At the HISS + one-dimensional multiphonon theory with HSE06 coupling level, arsenic substituting for hafnium in monoclinic HfO2 (total spin moment of 1 μB in the -4 charge state and 0 μB in the -5 charge state) (remark: it has rearranged away from the named sites; one charge is never the lowest (negative U); an unsure charge correction; the repulsion is overstated; such values missed their lab check badly, and real capture can be far faster) shows an electron trapping cross-section at 300 K, direct multiphonon mechanism, trap charge -4 before capture of 1.1e-22 cm².

According to r2SCAN+rVV10//rev-vdW-DF2, the Langmuir–Hinshelwood step H2* + Br* → HBr* + H* on Si-terminated tetragonal WSi2(112) (remark: not checked against measurements) has a ΔrE for separately adsorbed species of 0.78 eV.

According to HSE06 hybrid DFT, HfNi3 in P63/mmc, No. 194 (cell and coordinates from the r²SCAN meta-GGA) has a Sharvin conductance per unit area through the (0001) plane of 0.381 ×10¹⁵ S/m², a Sharvin conductance per unit area through the (10-10) plane of 0.192 ×10¹⁵ S/m², a Sharvin conductance per unit area through the (11-20) plane of 0.194 ×10¹⁵ S/m² and a Sharvin conductance per unit area through the (10-11) plane of 0.298 ×10¹⁵ S/m².

At the r2SCAN meta-GGA level, chlorine substituting for oxygen in amorphous InGaZnO4 with a low density of 5.53 g/cm³ (site bonds in the undoped host: Ga–O 1.86 Å, Zn–O 1.96 Å, In–O 2.11 Å, EF = E_VBM + Eg, atomic references ½Cl2 and ½O2) (remark: a learned potential made the glass; not checked against measurements; one site in one model; in a larger cell the conduction band may take its electrons) shows a defect formation energy E^f[X^q] for q = -1 of 1.73 eV.

According to rev-vdW-DF2 on r2SCAN+rVV10 geometries, one He atom on suspended graphene with a hexagonal hexavacancy whose 6 edge carbons are substituted with O (remark: r2SCAN+rVV10 missed its lab check on the few such cases measured) has a physical adsorption energy (negative = energetically favorable) of -0.026 eV.

At the r2SCAN-D4//PBE0-D3(BJ) level, the gas-phase reaction Zn(acac)2 + HF → ZnF(acac) + Hacac (acac: acetylacetonato) (remark: not checked against measurements) shows a ΔH_rxn at 298 K of 56.8 kJ/mol.

At the PBEsol on HSE06 geometries level, arsenic substituting for nitrogen in alpha-GaN (charge +1, spin 1/2, about C1 symmetry, nucleus: N with 4 Ga at 1.93 to 1.97 Å, 3.2 Å from the atom with the most spin) shows a ¹⁴N isotropic hyperfine coupling constant of 5.68 MHz, an axial part b of the ¹⁴N hyperfine interaction (A∥ = a_iso + 2b) of 3.92 MHz and a Voronoi spin population of the atom of 0.077 electrons.

According to r2SCAN+rVV10, Ca/Hf co-substituted wurtzite GaN with cation-site fractions of 8.33% Ca and 8.33% Hf (film orientation (0001), 0% biaxial strain, Ga40Ca4Hf4N48 simulation cell, one quasi-random structure) (remark: not checked against measurements) has an a-axis lattice constant of 3.262 Å and a cell length c of 5.223 Å.

According to PBE0-D3(BJ)//ωB97X-D3(BJ), the gas-phase dissociative ionization e⁻ + SiClI3 → SiClI2⁺ + I + 2 e⁻ (remark: not checked against measurements) has a 0 K thermochemical limit for the reaction of 10.33 eV.

At the r2SCAN ΔSCF on r2SCAN+rVV10 geometries level, a Si atom (in C3H7ClSi; bonded to C and Cl, and to O of the surface) of the adsorbed product of the step O-Si(nPr)Cl2* + H → O-Si(nPr)Cl* + HCl (earlier: Si(nPr)Cl3 binds at O-H and loses Cl as HCl) on α-cristobalite SiO2(101) with 4.9 Q³ silanols/nm² (0.61 nm⁻² coverage) (remark: its lab check passed, but had no case like this; the product may have lower forms) shows a Si 2p3/2 BE (vs. E_vac of the adsorbate-free surface, one-point calibration to experiment) of 107.70 eV, a Si 2p3/2 BE shift from the substrate signal of -0.95 eV, an initial-state component of the Si 2p3/2 binding energy shift with respect to the substrate line of -0.51 eV and a final-state component of the Si 2p3/2 CLS (referenced to the substrate line) of -0.44 eV.

At the HSE06-D3(BJ)//r2SCAN+rVV10 level, the reaction O-H* + SiH(NMe2)3 → O-SiH(NMe2)2* + HNMe2 (first ligand exchange) on OH-terminated α-Al2O3(0001) with a bridging-OH coverage of 15.3 per nm² (1.37 nm² slab cell) (remark: not checked against measurements) shows a ΔE_rxn from the separated reactants to the separated products of -1.04 eV, an energy of reaction from isolated reactants to adsorbed products, before any product desorbs of -1.26 eV and an energy cost of desorbing the gaseous product from the surface of 0.22 eV.

According to HSE06 + Boltzmann transport with a constant mean free path, L12 ScGa3 in Pm-3m, No. 221 (cell and coordinates from the r²SCAN meta-GGA) (remark: the same calculation in r2SCAN missed its lab check) has an apparent Hall density at T = 295 K based on the magnitude of the average RH of 3.25 ×10²² cm⁻³ and a Hall mobility at 295 K divided by the mean free path in nm of 2.07 cm²/Vs.

At the PBEsol on r2SCAN+rVV10 geometries level, wurtzite GaN with Sc on an Ga site and O on an N site, paired, at the 180° domain wall on (10-10) (IDB* zigzag wall, q = +1, defect sites (0.333, 0.667, 0) and (-0.333, 0.333, 0) in the paraelectric reference cell, 99 Å² of wall per defect, wall kept planar as it moves) (remark: not checked against measurements) shows a domain-wall propagation barrier in the absence of the defect, at equal wall area of 3.305 eV.

According to detailed balance with unit sticking on r2SCAN+rVV10//rev-vdW-DF2, Si3H8* on Si-terminated C54-TiSi2(111) (remark: the same calculation in rev-vdW-DF2 missed its lab check on binding energies; some starts fell apart, so it may be short-lived) has a log₁₀ of the desorption rate coefficient in s⁻¹ at 200 °C of 9.5, a log₁₀ of the desorption rate coefficient in s⁻¹ at 300 °C of 11.0 and a log₁₀ of the desorption rate coefficient in s⁻¹ at 400 °C of 12.0.

At the transition-state theory on r2SCAN+rVV10 level, the reaction O-H* + Hf(MeCp)2Me(OMe) → O-Hf(MeCp)2Me* + MeOH (Hf(MeCp)2Me(OMe) = methoxo(methyl)bis(methylcyclopentadienyl)hafnium) on amorphous MoO3 with 4.1 OH/nm² (model of the native oxide on Mo) (cell footprint 1.46 nm², gas pressure set to 10 Pa) (remark: this method missed its lab check on sticking probabilities; a lower, reacted state exists; an electron probably moves on adsorption; an upper limit; from a constrained structure, not a true saddle; one patch of a glass that a learned potential made; with estimated vibrations) shows a log10(r_net / s⁻¹) per site at 150 °C, competing reactions neglected of 4.1, a log10(r_net / s⁻¹) per site at 250 °C, competing reactions neglected of 3.9, a log10(r_net / s⁻¹) per site at 350 °C, competing reactions neglected of 2.9 and a log10(r_net / s⁻¹) per site at 450 °C, competing reactions neglected of 2.0.

According to PBE0-D3(BJ)/SMD//B3LYP-D4, the wet-etch step in which HF in water breaks the Si-C bond of the SiC or SiCO model cluster Si(OH)3-CH2CH2SiH3 (microsolvated by 3 extra waters, 1 mol/L etchant, associative route, not the most favorable path found) (remark: this method missed its lab check) has a Δ‡G at 25 °C (greatest increase from the reactants or any preceding local minimum) of 165.1 kJ/mol.

According to PBEsol (partly with r2SCAN force constants) + T-matrix and Boltzmann transport, palladium substituting for silicon in 3C-SiC (charge state +2, free-carrier scattering neglected, defect concentration 1 × 10²⁰ cm⁻³) (remark: the same calculation in r2SCAN missed its lab check on dopants that give free carriers; the defect's scattering is probably a little low; may not be converged in the phonon mesh; from a small supercell, whose images affect the defect strongly) has a κ_lat at 300 K with the defect modeled as a pure force-constant perturbation of 288 W/m-K.

At the rev-vdW-DF2 level, bond cleavage in CH2OH* yielding CH2* and OH* on a hexagonal MoSi2(10-11) surface terminated by Si atoms (remark: not checked against measurements; the surface itself rearranges) shows a ΔrE for separately adsorbed species of -1.56 eV.

According to LAK on r2SCAN geometries, an O atom (bonded to 1 In and 2 Ga; to 2 In and 2 Ga without the defect; 3.32 Å from the defect) at an O vacancy (charge +2; the missing O was bonded to 2 In, 1 Ga and 1 Zn; nearest metals Zn at 1.9 Å, Ga at 2.0 Å, In at 2.4 Å, In at 2.6 Å and Ga at 3.3 Å) in a-In–Ga–Zn–O with cation ratio In:Ga:Zn = 2:1:2 (remark: such values missed their lab check; a learned potential made the glass) has a ¹⁷O quadrupolar coupling constant C_Q of 4.32 MHz.

At the r2SCAN+rVV10 level, Sb-doped wurtzite AlN with Sb on 8.33% of cation sites (zero pressure, one Al44Sb4N48 SQS) (remark: this method missed its lab check) shows a high-frequency dielectric constant perpendicular to the c axis of 4.99 and an electronic contribution-only relative permittivity ε∞,33, 3 ∥ c of 5.15.

At the GGA-PBEsol level, an atomic F adsorbate on the (110)-oriented surface of Mo in Im-3m, No. 229 (F bound to 2 terrace Mo midway between steps, F–F spacing 8.1 Å parallel to the steps, which run along [1-11] between 11.5 Å terraces on non-reconstructed vicinal (5 4 -1)) (remark: not checked against measurements) shows an energy relative to the most stable terrace site of 0.04 eV.

According to r2SCAN meta-GGA, TaN(100) surface in Fm-3m, No. 225 (15.4 Å slab, cut between atomic planes 2.20 Å apart, with Ta and N outermost on both sides, reconstructed in a cell of 4.40 × 4.40 Å, for the Ta atom 0.36 Å below the outermost atom) (remark: in r2SCAN the structure is unstable, or nearly so, even before it's strained; may depend on the slab's thickness; r2SCAN probably overstates the clean faces' magnetism) has a net Bader charge of 1.86 e and a shortest tantalum-nitrogen distance of 2.08 Å.

At the r2SCAN+rVV10//rev-vdW-DF2 level, the surface reaction Rh(CH2CHCH2)3(a) → Rh(CH2CHCH2)2(a) + CH2CHCH2(a) on Si-terminated MnP-structured RhSi(011) (axes b < a < c) (remark: the same calculation in rev-vdW-DF2 missed its lab check; no saddle, and the path may rise further) shows an energy of the highest point on the proposed path relative to the adsorbed reactant of 0.31 eV and an E_max(proposed path) − E(gas-phase reactant) of -1.20 eV.

At the ωB97M-V//ωB97X-D3(BJ) level, gaseous ZrCl3(O2CH) (name: trichloro(formato)zirconium) shows a Zr 4d weight in the excess-electron MO of the relaxed anion of 72 %, a Cl 3p weight in the excess-electron MO of the relaxed anion of 10 %, a C 2p weight in the excess-electron MO of the relaxed anion of 5 %, a Zr 5s weight in the excess-electron MO of the relaxed anion of 5 %, a weight of the relaxed anion's excess-electron orbital outside the span of the occupied free-atom shells of 8 % and an excess-electron orbital RMS radius (optimised anion) of 1.7 Å.

At the CCSD(T)//PBE0-D3(BJ) level, the gas-phase reaction LaCp2(SiH3) → LaCp2 + SiH3 (remark: not checked against measurements; a large T1 diagnostic) shows a reaction enthalpy for bond cleavage at 298 K of 261.3 kJ/mol.

According to LC-ωPBE-D3(BJ)/SMD//B3LYP-D4, Si–N bond rupture upon NH3 attack on the silicon nitride model compound Si(NHSiH3)2(OH)-NHSiH3 in aqueous media (plus 3 explicit H2O, etchant conc. 1 M, proceeding associatively) (remark: this method missed its lab check) has a G(reactant complex) − G(separated reactants) at 25 °C of 23.4 kJ/mol, a Gibbs free energy change at 25 °C from the separated reactants to transition state 1 (Si-N bond-forming step) of 88.4 kJ/mol, a Gibbs free energy of the intermediate (adduct) relative to the separated reactants at 25 °C of 76.5 kJ/mol and a Gibbs free energy change from the separated reactants to the product complex at 25 °C of 30.9 kJ/mol.

According to harmonic transition-state theory on optB88-vdW//rev-vdW-DF2, the reaction MoF5* + Si* → MoF4* + SiF* on Si-terminated Mo3Si(110) (remark: the same calculation in rev-vdW-DF2 missed its lab check on barriers; a bond is so stretched that an adsorbate may be little more than its pieces; the path may rise further; only an estimate, as no saddle converged) has a log₁₀(k_−1/s⁻¹), reverse step, per site with θ = 1 for each reacting adsorbate, T = 300 °C of -0.1.

At the transition-state theory on PBE0-D3(BJ) level, the gas-phase reaction SiF3(NHtBu) → SiF3(NH2) + Me2C=CH2 (remark: not checked against measurements) shows a log10 of the first-order rate coefficient at the high-pressure limit, in s⁻¹, at 200 °C of -16.3, a log10 of the first-order rate coefficient at the high-pressure limit, in s⁻¹, at 300 °C of -11.0 and a log10 of the first-order rate coefficient at the high-pressure limit, in s⁻¹, at 400 °C of -7.3.

According to r2SCAN with semicore states, an O atom (bonded to 2 In and 1 Ga at 1.85 to 2.14 Å) in a-In–Ga–Zn–O with cation ratio In:Ga:Zn = 2:1:1 (defect-free, melt-quenched sample 3) (remark: such values missed their lab check; a learned potential made the glass) has a ¹⁷O quadrupolar coupling constant C_Q of 4.30 MHz.

According to HSE06 hybrid DFT, the N_O defect in a-In-Ga-Zn-O with a cation ratio of In:Ga:Zn = 10:1:1 (EF = EC, relative to ½N2 and ½O2, O site with In neighbors at 2.09, 2.15, 2.26 and 2.42 Å in the pristine host) (remark: a learned potential made the glass; not checked against measurements, and a related check on crystals missed; one site in one model; includes a lasting rearrangement of the glass) has a defect formation energy E^f[X^q] for q = +1 of 4.78 eV.

According to ωB97M-V/C-PCM//B3LYP-D4, the aqueous cleavage of the Si-P bond of SiH2(OH)-PH2 (a cluster model of phosphorus-doped silicon) by HF2⁻ (plus 3 explicit H2O, etchant conc. 1 M, proceeding associatively) (remark: this method missed its lab check; the change with temperature is unreliable; rough, as its top isn't a saddle) has a log₁₀(k_TST/s⁻¹) per bond (80 °C, [etchant] = 1 M) of 3.1.

At the optB88-vdW//rev-vdW-DF2 level, the step in which adsorbed AlH(CH3)2 and adsorbed NiCl2 react to give adsorbed AlH(CH3)2Cl and adsorbed NiCl on Al/Ni-terminated NiAl(110) (remark: this method puts whole depositions too far uphill) shows a ΔrE for separately adsorbed species of 0.36 eV.